Simulation summary

Task: estimate the OFR2 result for Ag2CuNTe4 [I-4].
Answer: density of states within about 0.4 eV of the Fermi level 0.481 states/eV per atom

Q: What does r²SCAN give for La₃CuSnSe₇ [P6₃] (under biaxial strain of +1% in the (0001) plane)?
A: The volume is 26.9 Å³/atom.

Task: estimate the PBEsol result for Ti₄Al₃ [P6/mmm] (-1% uniaxial deformation along [11-20]).
Answer: volume 15.8 Å³/atom

Task: estimate the r²SCAN result for C₈H₆Te₂ [P2₁/c] (P = 2 GPa).
Answer: hole mass (harmonic mean over directions) 0.816 m_e

Q: What does HSE06+D3 give for He [Im-3m] (P = 2 GPa)?
A: The calculated band gap is 20.63 eV.

Task: estimate the r²SCAN result for BaBi₂S₄ [Cmcm].
Answer: density 5.881 g/cm³, mean distance to the nearest neighbour 2.816 Å, lattice constant a 4.117 Å, lattice constant b 13.51 Å, lattice constant c 13.88 Å and mean distance from the Ba site to its 6 nearest neighbours 3.183 Å

Q: What does r²SCAN give for Pd₃NiCu₂ [P4/mmm]?
A: The volume is 13.2 Å³/atom.

Task: estimate the vdW-DF2 result for Na2MgCl2Br2 [Cmmm].
Answer: shear modulus (Hill average) 12.01 GPa, Young's modulus (Hill average) 30.13 GPa, Poisson's ratio (Hill average) 0.254, longitudinal speed of sound in a polycrystal 3.677 km/s and transverse speed of sound in a polycrystal 2.111 km/s

Q: What does r²SCAN give for In₃Al₂Sb₅ [C2/m]?
A: The density of states within about 0.2 eV of the Fermi level is 0.546 states/eV per atom.

Task: estimate the MS1 result for Hf2ReS3Se3 [Cm].
Answer: density of states within about 0.2 eV of the Fermi level 0.175 states/eV per atom

Q: What does GAM give for Mn₂Pd₅Cu [I4/mmm]?
A: The volume is 15.7 Å³/atom.

Task: estimate the PET-OMat-S (machine-learned potential) result for Ru₃CoPt₂Ni₂ [Pmmm].
Answer: formation energy 0.08 eV/atom

Q: What does MACE-MPA-0 (machine-learned potential) give for Mn₅Si₂Al [I4/mmm]?
A: The elastic constant C44 is 114.3 GPa, the Poisson's ratio (Hill average) is 0.278, the longitudinal speed of sound in a polycrystal is 6.064 km/s, the transverse speed of sound in a polycrystal is 3.365 km/s and the elastic Debye temperature is 497.1 K.

Task: estimate the PBEsol result for ZrMnZn3Hg [R3m] (+0.8% uniaxial strain along [0001]).
Answer: density of states within about 0.2 eV of the Fermi level 0.466 states/eV per atom, spin polarisation near the Fermi level -31.20 %, largest spin moment on one atom 2.681 μB, energy relative to the unstrained cell 0.366 meV/atom and uniaxial stress, positive in tension 0.864 GPa

Task: estimate the PET-OMAD-S (machine-learned potential) result for TlCuTiSe₃ [P2₁/m].
Answer: bulk modulus 39 GPa

Task: estimate the PBEsol result for Hg3S2Te [Cc] (P1 order) (remark: doubtful: it relaxed to a cell whose proportions differ from the given one's by over 8%).
Answer: formation energy -0.15 eV/atom

Task: estimate the HSE06 result for LaPdZn [Pnma].
Answer: calculated band gap 0.00 eV

Q: What does HSE06+BSE give for CaPbMo2O8 [I-4]?
A: The binding energy of the lowest direct exciton is 1.090 eV, the energy of the lowest bright exciton is 3.401 eV and the refractive index at 589 nm with excitons is 2.255.

Task: estimate the PBEsol result for Sc₈In₂AlGa [Imm2] (under biaxial strain of +3% in the (100) plane).
Answer: volume 22.1 Å³/atom

Task: estimate the rVV10 result for CBrAs [R3m] (-0.5% biaxial strain in the (0001) plane).
Answer: hole mass (harmonic mean over directions) 0.891 m_e, energy relative to the unstrained cell 0.099 meV/atom and mean in-plane stress, positive in tension -0.114 GPa

Q: What does rVV10 give for C2HCl5 [Pnma] (at 2 GPa)?
A: The hole mass (harmonic mean over directions) is 2.376 m_e.

When TiO2 (phase not stated) at ambient pressure is measured, the density is 4.2 g/cm³ (300 K).
Task: estimate the PBEsol result for TiO₂ [P6₃/mmc] (P = 4 GPa).
Answer: lattice constant a 5.829 Å, lattice constant c 9.495 Å, density 1.899 g/cm³, mean distance to the nearest neighbour 1.783 Å, shortest distance from O to its first shell of neighbours 1.783 Å and longest distance from O to its first shell of neighbours 1.783 Å

Q: What does PBEsol give for Pt₄Cd₃Al [I4/mmm] (remark: without LO-TO splitting)?
A: The highest zone-center phonon frequency is 253 cm-1.

Q: What does optPBE-vdW give for InSbSe₂ [P4/mmm]?
A: The formation energy is -0.28 eV/atom.

Task: estimate the rev-vdW-DF2 result for NbW₃Se₈ [Pmm2].
Answer: density of states within about 0.4 eV of the Fermi level 0.316 states/eV per atom

Q: What does r²SCAN give for BAl₃AsSb₃ [P3m1]?
A: The density is 4.299 g/cm³, the mean distance to the nearest neighbour is 2.496 Å, the lattice constant a is 4.148 Å, the lattice constant c is 13.79 Å and the mean distance from the B site to its 4 nearest neighbours is 2.429 Å.

Q: What does LAK give for Sc₃InO [Pm-3m]?
A: The volume is 18.3 Å³/atom.

Task: estimate the r²SCAN+D3(BJ) result for ScInSeTe₂ [R-3m] (ordered R-3m structure with 0% unlike-atom pairs).
Answer: formation energy -0.99 eV/atom

Task: estimate the r²SCAN+D3(BJ)-ATM result for C₆F₆ [P2₁/c].
Answer: mean electron effective mass 0.68 m_e

Q: What does r²SCAN give for TaW₃Mo₄Ru₄Pt₄ [Immm] (under biaxial strain of -3% in the (001) plane)?
A: The density of states within about 0.4 eV of the Fermi level is 0.629 states/eV per atom and the mean in-plane stress, positive in tension is -16.97 GPa.

Task: estimate the r²SCAN result for Ni₃In₂ [P-3m1].
Answer: formation energy -0.03 eV/atom

Task: estimate the rev-vdW-DF2 result for VMo₄S₄Se₆ [P3m1].
Answer: formation energy -0.63 eV/atom